compound, space group, system, functional, DOS within ~0.2 eV of EF [states/eV per atom]
Ru2Y4Mg3(110) surface, P2/m, 10.2 Å thick film, AM05, 0.777